{"formula": "Zn2SSe", "sg": "P-4m2", "case": "[001] axis strained uniaxially by +1.2%", "xc": "Stillinger-Weber (force field)", "energy relative to the unstrained cell [meV/atom]": 0.700, "uniaxial stress, positive in tension [GPa]": 0.877}
{"formula": "CdSnS2", "sg": "P4mm", "case": "at 0.5 GPa", "xc": "DFT-LDA", "mean Fermi velocity [10⁵ m/s]": 4.559}